## RhCoBaGe2 (I-4m2), (001) slab, terminated by a half-occupied layer of Ba over Ge
r2SCAN results
average surface stress (fxx + fyy)/2 (positive in tension): 0.9 N/m

## cadmium telluride, Cl–Cl complex (Cl_Te–Cl_Te)
HSE06 results
pair binding energy (positive means attraction) for Fermi level at the valence band maximum: -0.20 eV
pair binding energy (positive means attraction) for Fermi level in the middle of the gap: -0.20 eV

## PaSbSe4 (C2/m)
r²SCAN+rVV10 results
distance to the convex hull: 19 meV/atom
energy of cohesion: 4.38 eV/atom
mass per unit volume: 6.22 g/cm3
formation energy with SOC: -0.983 eV/atom

## chalcopyrite CuBS2, (103) slab, terminated by a half-occupied layer of S over Cu, from the bulk band edges
r2SCAN results
electron affinity χ: 3.88 eV

## CuAu-ordered GaAlAs2 (P-4m2), (112) surface, ending in GaAlAs2 over GaAlAs2
r2SCAN results
As surface-atom displacement along the outward normal, referenced to the slab center: 0.22 angstrom
Al surface-atom displacement along the outward normal, referenced to the slab center: -0.46 angstrom
Ga surface-atom displacement along the outward normal, referenced to the slab center: -0.46 angstrom

## Bi2AsS2 (C2/m), (20-3) slab, terminated by S over S and As
r²SCAN+rVV10 results
surface energy per unit area: 0.49 J/m2

## PZT 50/50 (R3m), Cr interstitial
HSE06 results
charge-state transition level (4+/5+) referenced to the VBM: 0.07 eV
charge-state transition level (4+/5+) under the CBM: 3.83 eV
charge-state transition level (3+/4+) referenced to the VBM: 0.68 eV
charge-state transition level (3+/4+) under the CBM: 3.23 eV
charge-state transition level (2+/3+) referenced to the VBM: 1.93 eV
charge-state transition level (2+/3+) under the CBM: 1.98 eV

## V2GaO5 (P-1), (001) slab, terminated by a half-occupied layer of O over 2 O and GaVO2
r2SCAN results
work function: 4.92 eV

## In2Cu2SeS3 (C2), vacancy on the Cu sublattice, in the growth that favours it most
r²SCAN with HSE06 band edges results
ΔEf(q = 0) with the Fermi energy at the VBM: 0.78 eV
ΔEf(q = -1) with the Fermi energy at the VBM: 0.83 eV

## Nb2SiTe4 (P2_1/c), F substitutional on Te, site 4e at 0.38 0.52 0.62, in the growth that favours it most
r²SCAN+rVV10 with HSE06 band edges results
ΔEf(q = +1) with the Fermi energy at the VBM: 2.43 eV
ΔEf(q = 0) with the Fermi energy at the VBM: 2.40 eV
ΔEf(q = -1) with the Fermi energy at the VBM: 2.67 eV

## VTaO5 (P2_1/c), Si substitutional on vanadium, site 4e at 0.15 0.74 0.56
r²SCAN with HSE06 band edges results
remark: further charges may be stable
charge-state transition level (1−/0) referenced to the VBM: 0.94 eV
charge-state transition level (1−/0) under the CBM: 2.67 eV

## 4H-SiC (P63mc), C on Si's site next to Mg on Si's site
HSE06 results
charge-state transition level (0/1+) referenced to the VBM: 0.32 eV
charge-state transition level (0/1+) under the CBM: 2.82 eV
charge-state transition level (1−/0) referenced to the VBM: 0.70 eV
charge-state transition level (1−/0) under the CBM: 2.44 eV
charge-state transition level (2−/1−) referenced to the VBM: 1.52 eV
charge-state transition level (2−/1−) under the CBM: 1.62 eV